DFT results

With HSE06, we obtain for tetragonal Mg3La4Ag (P4/mmm, #123) a density of states within about 0.4 eV of the Fermi energy of 0.839 states/eV per atom. Calculations on Cl substituting for O (next to 2 Si) in V2Si2O7 (Fd-3m) (1 in 28) with r2SCAN yield a net spin magnetic moment per cell of 17 μB and a maximum site-projected spin moment of 1.965 μB. With PBEsol, we obtain for a neutral K interstitial in K2NiBr5 (I4mm) (32-atom cell) (remark: doubtful: the moment doesn't fit the electron count, so bands are partly filled on this k-mesh) a calculated occupied-unoccupied gap of 0.000 eV. With SCAN+rVV10, we obtain for trigonal Li2IrI6 (P-31m, #162) (remark: doubtful: the cells may be in different spin or electronic states, so their differences needn't come from the stated change) a density of states within about 0.4 eV of the Fermi energy of 0.721 states/eV per atom. Calculations on a neutral antimony antisite on the gallium site (Sb_Ga) (5-fold site) in tetragonal Sr2Pt4Ga3Sb (P-4m2, #115) (30-atom supercell) with r2SCAN yield an average nearest-neighbor outward relaxation at the defect site of 0.156 angstrom and a maximum atomic displacement in the host lattice of 0.224 angstrom. Calculations on tetragonal Ba4Mg5La (P4/mmm, #123) with SevenNet-0 (machine-learned potential) yield a bulk elastic modulus of 19 GPa. With r2SCAN, we obtain for a neutral titanium vacancy defect (Vac_Ti) (next to 3 N) in trigonal Ti3GaCN (P-3m1, #164) (48-atom supercell) an average nearest-neighbor outward relaxation at the defect site of 0.067 angstrom and a maximum atomic displacement in the host lattice of 0.085 angstrom. Calculations on the (110) surface of Sc3Ru2Co (P4/mmm) (8.9 Å film) with HSE06 (remark: doubtful: it includes the strain energy of another functional's geometry) yield a surface energy of 2.16 J/m². With EAM (force field), we obtain for hexagonal Co7Cu3 (P-6m2, #187) a second-order elastic constant C44 of 55.18 GPa and a polycrystalline Poisson's ratio ν (Hill average) of 0.324. With LDA, we obtain for Ag substituting for Pt in BaPtSnGe2 (I4mm) (1 in 5) a density of states within about 0.4 eV of the Fermi energy of 0.364 states/eV per atom. Calculations on a (0 0 1)-oriented orthorhombic W6Mo surface (Fmmm, #69) (15.6 Å thick film) with HSE06 yield a density of states within about 0.2 eV of the Fermi energy of 0.468 states/eV per atom. Calculations on the (111) surface of CoCu2 (Fm-3m) (6.3 Å film) with PBEsol yield a work function of 4.45 eV. With HSEsol, we obtain for a (001) slab of ZrMnGe (film thickness ~14 Å, plane indexed on the ordered lattice, Hf replacing the outermost Zr atoms) (remark: doubtful) a work function of 3.50 eV. Calculations on a (1 1 0)-oriented tetragonal ZrV4Ru5 surface (P4/mmm, #123) (4.2 Å thick film) with optB88-vdW yield a work function of 4.22 eV. Calculations on rhombohedral CoI3 (R-3, #148) with TM (remark: doubtful: it includes the strain energy of another functional's geometry) yield a ΔEf of -0.44 eV/atom. Calculations on a neutral oxygen vacancy defect (Vac_O) (next to 3 Al) in trigonal CdAl2SnO6 (P-3m1, #164) (30-atom supercell) with r2SCAN+D3(BJ) yield an average nearest-neighbor outward relaxation at the defect site of -0.042 angstrom and a maximum atomic displacement in the host lattice of 0.338 angstrom.